Computed values

Formula; Space group; System; Method; Remark; Result
C; Fd-3m; Ir on C's site, net spin 1 μB at charge 0 and 0 μB at charge -1; HISS; such values missed their lab check; "PL FWHM (0 K, electron capture, initial charge 0) 0.21 eV; luminescence band width at 0 K for capture of a hole by the defect with charge -1 0.17 eV"
interstitial O near the interface of SiO2 on the polar faces of Al0.25Ga0.75N; -; 5.1 Å into the Al0.25Ga0.75N from interface 2, the N face, (000-1), of Al0.25Ga0.75N against SiO2, bonded to 2 Al + 2 Ga at charge +2, bonded to 3 Al at charge -2; HSE06; "one site in one model; not converged with the cell's size; this method missed its lab check"; effective correlation energy U for defect charge q = -1 -1.15 eV
reconstructed bare m-HfO2 (001), with O swapped for 2 Br at 0.9 nm⁻²; -; recoil ejection of Br from the surface, single trajectory, Br bonded to 3 Hf atoms of the slab and 0.69 Å lower than the highest atom, given 6.328 eV of kinetic energy along the outward normal, 1.06 nm² supercell, T = 0 K; r²SCAN molecular dynamics; -; force pulling the Br atom back toward the surface at 136.81 fs 0.45 eV/Å
cubic CdTe; -; Cu_Cd, net spin moment: 1 μB for charge 0, 0 μB for charge -1; HSE06 + one-dimensional multiphonon theory; "from an extrapolated curve; near or past the s-wave limit, so it only shows fast capture; such values missed their lab check badly, and real capture can be far faster"; "hole capture cross-section σp at 300 K via direct multiphonon emission, defect charge q = -1 before capture 1.9e-13 cm²; hole capture cross-section σp at 150 K via direct multiphonon emission, defect charge q = -1 before capture 1.3e-13 cm²; hole capture cross-section σp at 450 K via direct multiphonon emission, defect charge q = -1 before capture 1.9e-13 cm²; hole capture coefficient Cp at 300 K by direct multiphonon capture, initial charge state -1 2.5e-06 cm³/s; Ea of the hole-capture cross-section σp(T) around 300 K (initial charge state q = -1) 0.01 eV"
gold adatom on rhodium (110); -; -; GGA-PBEsol; the same calculation in r2SCAN+rVV10 missed its lab check on metal adatoms; E_ads (vs. isolated atom, negative = bound) -4.079 eV
uncovered W(100) substrate; -; one impact of a neutral 25 eV He atom, perpendicular impact on a slab at 0 K, lateral offsets of 1.81 and 1.89 Å from two uppermost W atoms, depth positive below the highest host atom and negative above; r²SCAN molecular dynamics; "the total energy wasn't well conserved; one trajectory, not a mean"; "E_kin of the slab at 169.1 fs 9.06 eV; E_kin of the slab at 214.8 fs 6.77 eV; E_kin of the slab at 508.8 fs 4.23 eV"
beta-ZrF4 (-111); -; ligand transfer F* + SOCl2 → Cl* + SOFCl, which hands Cl to a top Zr atom (originally bonded to 6 F), 1.80 nm² supercell; HSE06-D3(BJ)//r²SCAN+rVV10; not checked against measurements; "reactant adsorption energy before reaction (negative means binding) -0.77 eV; reaction energy ΔE = E(separated products) − E(separated reactants) 0.34 eV; energy of the adsorbed product state with respect to the separated reactants 0.79 eV; energy of the separated products relative to the separated reactants, in the most stable surface configuration found 0.18 eV"
gas-phase dissociative ionization e⁻ + RhCp(vtms) → RhCp⁺ + SiMe3(vinyl) + 2 e⁻; -; vtms: vinyltrimethylsilane; r²SCAN-D4//ωB97X-D3(BJ); not checked against measurements; thermochemical onset at 0 K 9.01 eV
amorphous In-Ga mixed oxide with a molar In-to-Ga ratio of 2:1; -; "In atom (with a share of the trapped electrons; neighbours O at 2.08, 2.15, 2.27 and 2.33 Å; nearest metal In at 2.83 Å; 1.94 Å from the defect) at an O vacancy (charge 0; the missing O was bonded to 2 In and 1 Ga; nearest metals In at 1.7 Å, In at 1.9 Å, Ga at 2.0 Å, In at 3.6 Å and In at 3.8 Å)"; r²SCAN; "not checked against measurements; a learned potential made the glass; with the core hole its sign may differ"; "In 1s binding energy shift without final-state effects, relative to the In average in the defect-free film 0.10 eV; initial-state indium 1s core-electron binding energy minus that of the same atom without the defect -0.03 eV"
NbAs; I41md; freestanding 0.68-nm-thick (112)-oriented thin film, non-symmetric slab, 6 layers of atoms, niobium-terminated upper face decorated with ordered oxygen adatoms at an areal density of 3.2 nm⁻²; RPBE on rescaled r²SCAN geometries; "functionals differ widely on its moments; another spin state competes"; DOS(EF) normalised by the number of atoms in the conductor 0.778 states/(eV atom)
solid C6H14S2Te (SMILES CC(C)S[Te]SC(C)C); -; molecular solid, P-1, 2 f.u. per primitive cell; r²SCAN-D4//rev-vdW-DF2; "the same calculation in rev-vdW-DF2 missed its lab check on differences between like compounds; melting and decomposition are ignored"; "log10 of the 25 °C saturation vapor pressure in Pa 1.2; log10 of the 75 °C saturation vapor pressure in Pa 3.3; log10 of the 125 °C saturation vapor pressure in Pa 5.0; log10 of the 175 °C saturation vapor pressure in Pa 6.2; sublimation temperature T_sub at a vapour pressure of 1 mmHg 318 K"
Si0.75Ge0.25(001)/SiO2 interface with Si0.75Ge0.25 pseudomorphically strained to Si; -; Si dangling bond (backed by two Si and one Ge, a centre of the Pb family) with Sb in place of the Si near the interface, Si0.75Ge0.25 side of interface 1, d = 0.9 Å; HSE06; "one site in one model; not checked against measurements"; passivation reaction energy (negative if exothermic) exchanging atoms with rhombohedral Sb and Si (Fermi level at mid-gap of Si0.75Ge0.25) -0.94 eV
a Si vacancy with added 2 H near the interface of pseudomorphic Si0.5Ge0.5 on Si(001); -; 3.4 Å into the Si from interface 1; r²SCAN; "one site in one model; one charge is only metastable; the same calculation in HSE06 missed its lab check"; defect transition level (-1/-2) above EV of Si0.5Ge0.5 0.53 eV
intermediate species in the vapor-phase ligand exchange of HfCl4 with BBr3 producing HfBrCl3 and BBr2Cl; -; singlet state, old and new bonds both present; ωB97X-D3(BJ); -; "ΔS(298 K, 1 bar) relative to separated reactants -170.7 J/(mol K); length of the additional Hf-Br bond between the two reactants 2.79 Å; Hf–Br Mayer BO (additional inter-reactant bond) 0.46; overall charge on the first reactant's atoms by Hirshfeld (stockholder) partitioning -0.04 e"
cubic Y2O3; Ia-3; Sn on Y's site, charge -2, spin 1/2, on the Y site with 6 O at a mean 2.28 Å, about C3 symmetry, nucleus: Y with 6 O at 2.25 to 2.32 Å, 5.9 Å from the atom with the most spin, mean of 3 alike; DD-PBE0 on HSE06 geometries; "this charge is never the stable one; the isotropic part lacks core polarization"; "isotropic part of the ⁸⁹Y hyperfine tensor -0.71 MHz; ⁸⁹Y dipolar hyperfine coupling constant T (A∥ = A_iso + 2T) -0.10 MHz"
Si–O bond cleavage in SiF3-OSiH3 (a cluster model of SiO2) by HF2⁻ in aqueous solution; -; 6 additional explicit water molecules, 1 M etchant, associative mechanism; ωB97M-V/SMD//B3LYP-D4; this method missed its lab check; "contribution of the gas-phase electronic energy to Δ‡G at T = 25 °C -2.2 kJ/mol; implicit solvation contribution to the free energy barrier at 25 °C -16.3 kJ/mol; ΔZPE term of the free-energy barrier ΔG‡ at 25 °C -1.4 kJ/mol; thermal enthalpy term in the activation free energy at 25 °C 4.7 kJ/mol; entropic barrier −TΔS‡ at 25 °C 44.7 kJ/mol"